Simulation summary

crystal & system & theory & remark & result \\
\hline
amorphous InGaZnO_x (In/Ga/Zn molar ratio 2/1/2) & O atom (neighbours Ga at 1.82 Å (which has 4 O), Zn at 2.01 Å (4 O), In at 2.08 Å (4 O); 2.77 Å from the defect) at an O vacancy (charge +2; the missing O was bonded to 1 Ga and 3 Zn; nearest metals Ga at 2.1 Å, Zn at 2.2 Å, Zn at 2.3 Å, Zn at 2.7 Å and Zn at 3.2 Å), 1 eV broadening, energy scale calibrated to ZnO's measured peak & r2SCAN with a full core hole & such values missed their lab check; a learned potential made the glass; includes a lasting rearrangement of the glass & onset of the O K-edge absorption (where the cross-section reaches 0.25 Mb) 531.47 eV; centroid of the O K-edge absorption (over 528 to 548 eV) 538.53 eV; peak energy of the O K-edge absorption (1st of 3 peaks) 533.3 eV; peak energy of the O K-edge absorption (2nd of 3 peaks) 536.6 eV; peak energy of the O K-edge absorption (3rd of 3 peaks) 543.6 eV \\
H-terminated Si(100)-(2×1) with one H per dimer atom & reaction Si-H* + SiMe3(NMe2) → Si-NMe2* + SiHMe3 (ligand's swap with surface hydrogen), 1.18 nm² cell & RPBE//r2SCAN+rVV10 & not checked against measurements & activation barrier (from the adsorbed state) 2.32 eV; transition-state energy (relative to the separated reactants) 2.64 eV; reverse barrier (from the adsorbed products) 2.21 eV; overall barrier (largest rise from any state to a later one, desorption included) 2.64 eV \\